- Cs2HgMnCl6 (Fm-3m): r2SCAN+U+rVV10 distance to the convex hull 7 meV per atom, ρ_calc 4.39 g cm⁻³, formation energy per atom including spin-orbit coupling -1.697 eV per atom
- Ti5Sn3Se (P63/mcm): r2SCAN average volume per atom 18.4 Å3/atom
- Y2Ir3Si (P63/mmc): r2SCAN unscreened plasma frequency 3.31 eV, Fermi velocity vF (rms) 3.65 ×10⁵ m/s, ρλ 17.5 ×10⁻¹⁶ Ω m², minimum plasma frequency 2.68 eV, maximum plasma energy ħω_p 4.28 eV, best-axis ρλ 11.5 ×10⁻¹⁶ Ω m²
- LaNi3Al9 (R32): r2SCAN imaginary dielectric function ε2 (interband only) at 3 eV 21, imaginary dielectric function ε2 (interband only) at 5 eV 9.5
- ErPd2Si (Pnma): r2SCAN (remark: metallic, and in good metals electrons carry most of the heat) bulk modulus divided by modulus of rigidity 2.58, longitudinal wave velocity 4.66 km/s, transverse sound velocity 2.36 km/s, average acoustic velocity 2.64 km/s, θ_Debye 305 K, minimum lattice thermal conductivity 0.78 W m-1 K-1
- Sc2Zr3In3 (Pmmm): r2SCAN bulk modulus K 84 GPa
- TlIn2UI6 (R3): r2SCAN+U zz component of the Tl electric-field-gradient tensor in its principal axis system 2.74 ×10²¹ V/m², asymmetry parameter of the electric field gradient at Tl 0.00
- La2NiTe (R-3m): r2SCAN+rVV10 reflectance at a wavelength of 450 nm 43 %, reflectance at a wavelength of 550 nm 40 %, reflectance at a wavelength of 633 nm 35 %, reflectance at a wavelength of 650 nm 32 %